DFT results

Crystal  Symmetry  System  Method  Remark  IP [eV]
Cd5SSeTe3(11-20) slab  R3m  8.9 Å slab  SCAN+rVV10  -  5.7
Sr5N2S2  C2/m  (100) surface, 11.3 Å film  HISS  -  3.8
barium divanadate(110) slab  C2/m  6.2 Å slab  DFT-r2SCAN  -  5.6
K5H3F2(010) slab  C2/m  5.8 Å slab  PBEsol+D3  -  3.1
Hg3S2Te(010) slab  Cc  13.0 Å slab  DFT-r2SCAN  -  5.4
ordered InSe0.75S0.25  Pm  2D sheet, number of layers: 1  r2SCAN+D3(BJ)  doubtful  6.4
Ba2SnTe3(001) slab  C2/c  18.1 Å slab  TM  -  3.9
LiH2N  C2/c  2D sheet, 3 layers thick  DFT (LDA)  -  4.5
MgZn2O3(10-10) slab  P-3m1  10.4 Å slab  HSE12  -  6.3
ordered GaSe0.5S0.5  P-3m1  2D sheet, 2 layers thick  HSE06@PBE  -  6.3
SrNiH6(11-20) slab  R-3m  11.6 Å slab  DFT-HSE06  -  6.2
Ga5PSb4  Imm2  (100) surface, 4.2 Å film  DFT-r2SCAN  -  5.2